First-principles data

Formula	Symmetry	System	Functional	Remark	Result
adsorbate-free α-quartz SiO2(0001) slab capped by siloxane linkages	-	reaction AlMe3 → AlMe2* + Me* (dissociative adsorption), simulation box cross-sectional area: 1.44 nm2	r²SCAN+rVV10	not checked against measurements; another bond may react more easily; may be largely strain	relative energy of the product (non-interacting reactants taken as zero) 1.50 eV
transition state for gas-phase addition of NH3 to CrO2Cl2 to form Cr(NH2O)(OH)Cl2	-	triplet-state reaction, step 1 out of 2	ωB97X-D3(BJ)	-	magnitude of the imaginary wavenumber 479 1/cm; length of the additional O-N bond between the two reactants 1.88 Å; Mayer bond order for the additional inter-reactant O-N bond 0.45; Hirshfeld partial charge summed over the first reactant's atoms -0.49 e; total spin population on the atoms of the first reactant 1.49
amorphous oxide with a metal composition of In:Ga:Zn = 4:1:1	-	In atom (bonded to 5 O; to 6 O without the defect; 2.39 Å from the defect) at an O vacancy (charge 0; the missing O was bonded to 3 In and 2 Zn; nearest metals In at 1.5 Å, In at 2.3 Å, In at 2.4 Å, Zn at 2.4 Å and Zn at 2.5 Å)	LAK on r²SCAN geometries	such values missed their lab check, which had only other elements; a learned potential made the glass	¹¹⁵In NMR quadrupolar coupling parameter C_Q -107 MHz
H-covered Au(100) at a coverage of 5.9 H atoms/nm², starting from the clean surface	-	reaction H(g) → H(surface), periodic surface cell, 1.34 nm² in area	r²SCAN+rVV10	this method missed its lab check	mean ΔE_rxn from zero up to this coverage -2.35 eV
TaC	Fm-3m	free-standing 1.34 nm thick (100) film, 6 atomic layers	PBEsol on rescaled r²SCAN geometries	-	density of states at the Fermi level 0.266 states/(eV atom)
clean Al(111)	-	O atom (bonded to Ru, and to Al of the surface; one of 3 alike) of intact adsorbed RuO4, surface concentration Γ = 0.91 nm⁻²	RPBE ΔSCF on r²SCAN+rVV10 geometries	not checked against measurements; at best metastable, as a reacted form is lower	BE(O 1s) + Φ(adsorbate-free surface) − BE(O 1s, O bonded to Ru in RuO4 gas) -5.70 eV
antipolar orthorhombic (Pbca) ZrO2 with Al on 12.5% of the cation sites and compensating vacancies on 3.12% of the O sites, with the dopants clustered on neighbouring sites	-	unstrained Zr28Al4O62 supercell	HSE06 on r²SCAN+rVV10 geometries	not checked against measurements	HOMO offset relative to the polar orthorhombic Pca2_1 phase, with levels aligned at the anions -0.09 eV; conduction-band-minimum shift from the polar Pca21 phase's value, anion-aligned 0.01 eV
Ga-Zn-O in the amorphous phase (Ga:Zn at. ratio 1:5)	-	Zn atom (bonded to 4 O; 2.44 Å from the defect) at interstitial H (charge +1; as a hydroxyl; nearest metals Zn at 2.3 Å, Zn at 2.4 Å, Zn at 2.4 Å, Ga at 2.6 Å and Zn at 3.1 Å)	r2SCAN	not checked against measurements; a learned potential made the glass; includes a lasting rearrangement of the glass; without the cell's charged background, about 0.2 eV higher per unit of positive charge; with the core hole its sign may differ	initial-state Zn 1s core-level shift (CLS) from the mean Zn binding energy in the defect-free film -0.10 eV; Zn 1s binding energy shift in the initial-state approximation, relative to the same atom without the defect 0.32 eV
clean Ir(111)	-	ordered monolayer of the phosphonic acid C7H9O3P (R-PO(OH)2 → RPO3H* + ½ H2, R = benzyl), packing density 5.24 molecules/nm², 2 per supercell	rev-vdW-DF2	not checked against measurements	bare-substrate work function 5.78 eV
Ge vacancy near the SiO2/Si0.75Ge0.25(110) interface (Si0.75Ge0.25 strained to Si)	-	2.8 Å into the Si0.75Ge0.25 from interface 1, at a site bonded to 4 Si, Fermi level at the VBM of Si0.75Ge0.25, against Ge	HISS	one site in one model; a nearby site is lower; a lower state of another sort isn't counted; not checked against measurements	formation energy of the +1 charge state 4.73 eV; formation energy of the -2 charge state 6.41 eV
Pt_Ti substitutional defect in amorphous TiB2	-	site-averaged	RPBE on r²SCAN geometries	not checked against measurements; a learned potential made the glass	E_sub (vs. bulk Pt and bulk Ti) 1.50 eV
unsupported (010) nanosheet comprising 6 cationic layers of orthorhombic Pca21-HfO2	-	polar axis c, 2×1 cell, bare, doped with 2 Y for Hf and 1 O vacancy per 53 Å² cell, dopants in the second cation layer at the face with the higher vacuum level before doping	one-shot HSE06 on r²SCAN+rVV10 orbitals and geometries	not checked against measurements; the k-mesh can miss a band edge	ionization potential, face with the higher vacuum level before doping 8.46 eV; IE at the face with the lower vacuum level in the undoped film 8.93 eV; χ, face with the higher vacuum level pre-doping 2.88 eV; electron affinity of the surface that had the lower vacuum level before doping 3.34 eV; calculated Eg (counting any surface states) 5.58 eV
amorphous oxide with a metal composition of In:Ga:Zn = 1:2:1	-	O atom (bonded to 2 Ga and 1 Zn; to 1 In, 2 Ga and 1 Zn without the defect; 2.82 Å from the defect) at an O vacancy holding one H (charge +1; as H on metal; the missing O was bonded to 1 In and 2 Ga; nearest metals Ga at 1.8 Å, Ga at 2.2 Å, In at 3.3 Å, In at 3.4 Å and Ga at 3.5 Å)	LAK on r²SCAN geometries	such values missed their lab check; a learned potential made the glass	¹⁷O quadrupolar coupling constant C_Q 3.33 MHz
amorphous In-Ga-Zn oxide (In:Ga:Zn = 1:1:2)	-	In atom (bonded to 4 O and 1 H; to 4 O without the defect; 2.21 Å from the defect) at interstitial H (charge -1; as H on metal; nearest metals Ga at 1.6 Å, In at 2.2 Å, Zn at 2.6 Å, Zn at 2.7 Å and Ga at 3.6 Å)	LAK on r²SCAN geometries	such values missed their lab check, which had only other elements; a learned potential made the glass; usually not the lowest form at this charge; includes a lasting rearrangement of the glass	¹¹⁵In NMR quadrupolar coupling parameter C_Q 237 MHz
zinc-blende GaAs	F-43m	As on Ga's site next to a vacancy of Ga, net spin 0 μB at charge -1 and 1 μB at charge -2	r2SCAN	this method missed its lab check	ε(1-/2-) − Ev 0.94 eV; Ec − ε(1-/2-) 0.01 eV
substrate-free HfO2 film 6 cation layers thick, cut parallel to the (001) plane of the tetragonal P42/nmc crystal	-	HCl adsorbed on both surfaces at 1 per 25 Å² each, indexed to lattice parameters 3.6, 3.6 and 5.2 Å	r²SCAN+rVV10	not checked against measurements; the film left that phase as it relaxed, and what it became depends on the search; sensitive to the arrangement of H	absolute value of the vacuum-level discontinuity across the film 0.00 eV